Simulation summary

Formula & Space group & Theory & Largest normal-mode wavenumber at the simulation cell's Brillouin-zone center [cm⁻¹] \\
\hline
Al4SeS3H4 & P1 & r²SCAN+D3(BJ) & 4367 \\